Ti$_3$Mn [No. 71] by r²SCAN => mean interband ε″ (800–2500 nm) 32
TaNbMoRh [No. 99] by r²SCAN => mean interband ε″ (800–2500 nm) 43
Y$_3$IrIn$_5$ [No. 189] by r²SCAN => mean interband ε″ (800–2500 nm) 25
VRh$_2$Al$_3$ [No. 123] by r²SCAN => mean interband ε″ (800–2500 nm) 25
CaMgZnGa [No. 216] by r²SCAN => mean interband ε″ (800–2500 nm) 41
Ba3Ag2Ge2 [C2/m] by r²SCAN => mean interband ε″ (800–2500 nm) 15
YSc$_3$ [No. 187] by r²SCAN => mean interband ε″ (800–2500 nm) 27
Cu$_3$GeSe$_2$S$_2$ [No. 5] by r²SCAN => mean interband ε″ (800–2500 nm) 5.0
titanium monosilicide [No. 63] by r²SCAN => mean interband ε″ (800–2500 nm) 39
NdZn$_5$ [No. 191] by r²SCAN => mean interband ε″ (800–2500 nm) 28
La$_2$InF$_2$ [No. 139] by r²SCAN => mean interband ε″ (800–2500 nm) 8.6
TiCoPd2 [P4/mmm] by r²SCAN => mean interband ε″ (800–2500 nm) 32
YRuIn$_2$ [No. 63] by r²SCAN => mean interband ε″ (800–2500 nm) 29
Ca3Bi2Sb [P63/mcm] by r2SCAN+rVV10 => mean interband ε″ (800–2500 nm) 0.16
FePd$_4$Au$_3$ [No. 123] by r²SCAN => mean interband ε″ (800–2500 nm) 38
LaPt$_2$Ge [No. 62] by r²SCAN => mean interband ε″ (800–2500 nm) 29